| Formula | Space group | Case | Functional | Remark | Result |
|---|---|---|---|---|---|
| MgZn7Se8 | F-43m | interstitial Ru, an ordered alloy | DD-RSH-CAM | a lower state may be missing; this method missed its lab check on levels | zero-phonon line energy E$_{ZPL}$ for capture of an electron by the defect with charge +2 1.98 eV; structural relaxation energy after a defect of charge +2 captures an electron 0.53 eV; average phonon energy ⟨ħω⟩ for electron trapping at a defect of charge +2 22 meV; S (Huang–Rhys, lower bound) for e⁻ capture at q = +2 24.7; classical barrier for nonradiative electron capture in the +2 charge state 0.99 eV; vertical emission energy for radiative electron capture by the +2 state 1.45 eV |
| β-gallium oxide | #12 | Gd$_{Ga}$ center, Ga(oct) site, charge state 0, [defect] = 1 × 10²⁰ cm⁻³ | HSE06 (partly with r²SCAN force constants) + T-matrix and Boltzmann transport | the same calculation in r2SCAN missed its lab check | avg. phonon-defect relaxation rate 1/τ$_{def}$ (f = 1.5 THz) 8.3 ns⁻¹; avg. phonon-defect relaxation rate 1/τ$_{def}$ (f = 2 THz) 130 ns⁻¹; avg. phonon-defect relaxation rate 1/τ$_{def}$ (f = 3 THz) 100 ns⁻¹; avg. phonon-defect relaxation rate 1/τ$_{def}$ (f = 4 THz) 71 ns⁻¹; avg. phonon-defect relaxation rate 1/τ$_{def}$ (f = 6 THz) 65 ns⁻¹ |
| N-site-doped InN (P63mc, [Se]/([Se]+[N]) = 6.25%, N_Se = 2.0×10²¹ cm⁻³) | - | periodic dopants in the neutral charge state, lattice vectors of the r2SCAN-relaxed undoped host, spin-orbit effects omitted | LAK on r²SCAN geometries | the same calculation in HSE06 missed its lab check | E$_F$ − E$_V$ 2.320 eV; absorption-edge blueshift 2.232 eV; electron optical effective mass 0.562 m0; unscreened plasma energy ħω_p 2.22 eV |
| 4H-silicon carbide | - | B$_{C}$–Ge$_{Si}$, 4H polytype, charge 0, spin 1/2, on the hexagonal site of Si and the quasi-cubic site of C, about C1 symmetry, nucleus: Si with 3 C at 1.87 to 1.90 Å and 1 B at 1.98 Å, 1.98 Å from the atom with the most spin | HSE06 | - | net spin within the atom's Voronoi cell 0.089 electrons; spin-up minus spin-down s occupation in the atom's PAW sphere 0.004 electrons; spin-up minus spin-down p occupation in the atom's PAW sphere 0.052 electrons; N$_d$↑ − N$_d$↓ in the atom's PAW sphere 0.014 electrons |